Simulation summary

YbHCl in P4/nmm, No. 129; PBEsol with Hubbard-I f levels; computed band gap in the Hubbard-I approximation (zero or set by a 4f level) 1.8 eV